Simulation summary

When scheelite-type calcium tungstate is calculated with SCAN, the mass per unit volume is 6.19 g/cm^3. In the lab, it shows a density of 6.06 g/cm³ (phosphor). When the (21-30) facet of Al4AsP3 (P6_3mc) is calculated with r2SCAN+rVV10, the surface energy γ is 1.0 J m-2.